Simulation summary

When model 2 of the a-SiO2/a-InGaZnO4 interface with a nearby O vacancy and added S (0.5 Å into the amorphous InGaZnO4 from interface 1) is calculated with TASK (remark: one site in one model; shallow levels aren't counted; includes a wider rearrangement of the stack), the stable charge with the Fermi level at the VBM of amorphous InGaZnO4 is 2 e and the stable charge with the Fermi level at the CBM of amorphous InGaZnO4 is 0.00 e.
When an O vacancy with 2 N in place of 2 O beside it near the interface of amorphous Al2O3 on amorphous InGaZnO4 (6.4 Å into the amorphous InGaZnO4 from interface 1) is calculated with TASK (remark: one site in one model; shallow levels aren't counted; includes a wider rearrangement of the stack), the stable charge with the Fermi level at the VBM of amorphous InGaZnO4 is 4 e and the stable charge with the Fermi level at the CBM of amorphous InGaZnO4 is 0.00 e.